DFT results

MnRhNiIn intermetallic in Pmmm, #47 by DFT (LDA) (remark: without LO-TO splitting) → highest optical phonon frequency at Γ 255 cm^-1
CoAgAl in P3m1 by PET-OMat-S (machine-learned potential) (remark: without LO-TO splitting) → highest optical phonon frequency at Γ 340 cm^-1
Co$_{2}$NiPd$_{3}$ intermetallic in P3m1, #156 by MACE-MPA-0 (machine-learned potential) (remark: without LO-TO splitting) → highest optical phonon frequency at Γ 256 cm^-1
ZrMo$_{2}$ intermetallic in Fd$\bar{3}$m, #227, constrained to the ZrCo$_{2}$ lattice by DFT-r2SCAN (remark: without LO-TO splitting) → highest optical phonon frequency at Γ 554 cm^-1
lithium gold fluoride LiAu$_{2}$F$_{4}$ in Fd$\bar{3}$m, #227 by SevenNet-l3i5 (machine-learned potential) (remark: without LO-TO splitting) → highest optical phonon frequency at Γ 422 cm^-1
niobium molybdenum silicide Nb$_{4}$MoSi$_{3}$ in I4/mcm, #140 by SevenNet-l3i5 (machine-learned potential) (remark: without LO-TO splitting) → highest optical phonon frequency at Γ 398 cm^-1
TiCuSiP in P4/nmm by MACE-MPA-0 (machine-learned potential) (remark: without LO-TO splitting) → highest optical phonon frequency at Γ 336 cm^-1
TaWCu2Rh2 in Imm2 by PET-OMat-S (machine-learned potential) (remark: without LO-TO splitting) → highest optical phonon frequency at Γ 386 cm^-1
Mn5Co6Cd in Cmmm by SevenNet-l3i5 (machine-learned potential) (remark: without LO-TO splitting) → highest optical phonon frequency at Γ 249 cm^-1
C8H18N2O4 in C2/m, at 1 GPa by rVV10 (remark: without LO-TO splitting) → highest optical phonon frequency at Γ 3060 cm^-1
In2CuAu3Sn3 in P3m1 by PET-OMat-S (machine-learned potential) (remark: without LO-TO splitting) → highest optical phonon frequency at Γ 161 cm^-1
lithium calcium aluminum selenide LiCa$_{2}$AlSe$_{4}$ in I$\bar{4}$, #82 by DFT-PBEsol (remark: without LO-TO splitting) → highest optical phonon frequency at Γ 344 cm^-1
C10H10Cl4N2Pt in C2/m, at 3 GPa by r2SCAN+D3(BJ) (remark: without LO-TO splitting) → highest optical phonon frequency at Γ 3266 cm^-1
Al4SnSb2Se in I-42m by DFT-PBEsol (remark: without LO-TO splitting) → highest optical phonon frequency at Γ 335 cm^-1
SnCdZnSe3 in Imm2 by PET-OMAD-S (machine-learned potential) (remark: without LO-TO splitting) → highest optical phonon frequency at Γ 196 cm^-1
Zr$_{3}$GeP in Cmcm, #63 by DFT-PBEsol (remark: without LO-TO splitting) → highest optical phonon frequency at Γ 483 cm^-1